Computed values

| formula | system | method | remark | result |
|---|---|---|---|---|
| the gas-phase oxygen transfer Pt(CH3)2(CO) + N2O → PtO(CH3)2(CO) + N2 | - | CCSD(T)//ωB97X-D3(BJ) | the same calculation in ωB97M-V missed its lab check on transition metals' reaction enthalpies | H(products) − H(reactants) at 298 K -97.9 kJ mol⁻¹ |
| non-crystalline In-Ga oxide of metal composition In:Ga = 1:2 | O atom (of a hydroxyl; neighbours In at 2.16 Å (which has 6 O), In at 2.20 Å (5 O), Ga at 2.26 Å (6 O); H at 0.989 Å; 0.99 Å from the defect) at interstitial H (charge +1; as a hydroxyl; nearest metals Ga at 2.3 Å, In at 2.5 Å, In at 2.5 Å, Ga at 2.7 Å and Ga at 2.9 Å), 1 eV broadening, energies calibrated against the measured ZnO peak | LAK with a full core hole on r²SCAN geometries | such values missed their lab check; a learned potential made the glass | O K-edge onset energy (σ = 0.25 Mb) 533.31 eV; O K-edge XAS centroid (528–548 eV) 539.38 eV; photon energy of the 1st of 2 absorption maxima at the oxygen K edge 537.4 eV; energy of the 2nd of 2 maxima in the oxygen K-edge X-ray absorption spectrum 540.2 eV |